Simulation summary

1. Ta4Nb4C5P3 (Cm): PET-OMat-S (machine-learned potential) enthalpy of formation -0.30 eV/atom
2. WRuO4 (P-421m), N substituting for O (next to 2 Ru and 1 W), 1 in 16: GGA-PBEsol DOS within ~0.4 eV of E_F 0.277 states/eV per atom
3. Si₂N₂O, film with its surfaces parallel to the (110) planes, slab thickness of about 9 Å: HSE06@PBE calculated band gap 5.16 eV
4. orthorhombic GeS (Pnma), sheet, 1 layer: PET-OMat-S (machine-learned potential) (remark: doubtful: it includes the strain energy of another functional's geometry) enthalpy of formation -0.24 eV/atom
5. ordered Sc₀.₂₅Ga₀.₂₅Al₀.₅N (Pm), Cd replacing Al (site 2 of 2), sublattice concentration 1/8: GGA-PBEsol (remark: doubtful: the moment doesn't fit the electron count, so bands are partly filled on this k-mesh) net μ_spin per cell 0.782 μB, maximum local spin moment 0.130 μB
6. C54 TiGe2 (Fddd), (001) surface, 10.9 Å film: GGA-PBE E_vac − E_F 3.83 eV
7. (110)-oriented zinc blende CuCl surface, 3.8 Å thin film: GGA-PBE ionization potential (IP) 4.74 eV
8. GeSSe (Cc), Sb replacing Se, Sb doping level: 12.5%: GGA-PBE calculated widest DOS gap near the Fermi level E_F 0.362 eV, calculated electronic gap between occupied and empty levels 0.080 eV
9. WO₂F₂ (Cmcm), two-dimensional structure, 3 monolayers: rev-vdW-DF2 ionization potential (IP) 8.97 eV
10. Cs5RbCl6 (P-3m1), neutral H interstitial, 36-atom cell: GGA-PBEsol net μ_spin per cell 1 μB
11. Li₆VBr₄Cl₄ (I4/mmm): GGA-PBEsol magnetic moment per atom 0.20 μB per atom
12. Bi₂Sb₄Te₉ (Cm), two-dimensional structure, 1L nanosheet: MACE-MPA-0+D3(BJ) (machine-learned potential) enthalpy of formation -0.08 eV/atom
13. ordered In₀.₇₅Ga₀.₂₅Te₀.₂₅Se₀.₇₅ (P3m1): HSE06@PBE calculated widest DOS gap near the Fermi level E_F 0.870 eV, calculated electronic gap between occupied and empty levels 0.870 eV
14. Li4ZnCd3As4 (P-43m): PBE+D3(BJ)+U longitudinal sound velocity v_l (polycrystalline) 4.397 km/s, aggregate shear-wave velocity V_S 2.563 km/s, elastic-constant Debye temperature T_D 316.6 K
15. (112̄0)-oriented ordered InP₀.₅As₀.₅ surface (R3m), 4.2 Å thin film: GGA-PBEsol surface energy σ 0.50 J m-2
16. (110)-oriented ordered Zr₀.₅Ti₀.₅O₂ surface (C2/m), 7.3 Å thin film: PW91 E_vac − E_CBM 3.83 eV